DFT results

Within r2SCAN meta-GGA, Na_Zn-F_O in OZn (net charge 0 e) (remark: such values missed their lab check, which had only other elements) is found to have a Zn 2p ΔBE (initial state, defective minus perfect crystal, 3-atom average at 2.6 Å from the defect center) of 0.54 eV, an initial-state shift in Zn 2p core-electron binding energy (ΔCEBE) from its perfect-crystal value, for a single atom 3.4 Å from the defect center of -0.17 eV and a Zn 2p ΔBE (initial state, defective minus perfect crystal, 2-atom average at 4.2 Å from the defect center) of -0.22 eV.